AgAlSnS4 [I-4] was studied in DFT-r2SCAN, where its ionisation energy of a hydrogen-like donor equals 63.2 meV, its donor Bohr radius equals 13.7 Å and its ε_static (point-charge screening) equals 8.4.